Computed values

Task: estimate the HSE06 hybrid DFT result for one N atom replacing one O atom in amorphous Ga-Zn oxide (Ga:Zn atomic ratio 5:1) (at an O site with original Ga–O bond lengths of 1.86, 1.89 and 1.98 Å) (remark: a learned potential made the glass; not checked against measurements, and a related check on crystals missed; the RPA puts such levels lower in energy; one site in one model; may include the glass's own relaxation).
Answer: transition level below conduction band (+1/-1) 1.77 eV